Computed values

beta-Ga2O3 (space group C2/m), Ni on Ga's site, octahedral Ga site, charge +1, no free-carrier scattering, 1e20 defects/cm³ by PBEsol (partly with r²SCAN force constants) + T-matrix and Boltzmann transport (remark: the same calculation in r2SCAN missed its lab check on dopants that give free carriers; the defect's scattering is probably a little low; the change in the bonds probably reaches beyond the atoms calculated; the longest shear waves are probably too slow) -> mean defect scattering rate of 1 THz phonons 0.18 ns⁻¹
ZnInGaO4 (space group R3m), As on Ga's site, ordered model, neutral, 1e20 defects/cm³ by PBEsol (partly with r²SCAN force constants) + T-matrix and Boltzmann transport (remark: the same calculation in r2SCAN missed its lab check; the real, disordered material conducts heat much less well) -> mean defect scattering rate of 0.5 THz phonons 0.078 ns⁻¹, mean defect scattering rate of 1 THz phonons 1.6 ns⁻¹, mean defect scattering rate of 1.5 THz phonons 16 ns⁻¹